{"formula": "orthorhombic Nb1 Re1 S8 W2", "sg": "Pmm2", "case": "biaxially strained by -0.8% in the (010) plane", "xc": "r²SCAN+D3(BJ)", "maximum first-shell W–neighbour separation r_max [Å]": 2.413, "lattice strain Δd/d0 of the (010) planes [%]": 0.110}
{"formula": "cubic Bi1 F6 Tl3", "sg": "Fm-3m", "xc": "PBEsol", "CBM effective mass [m0]": 0.82}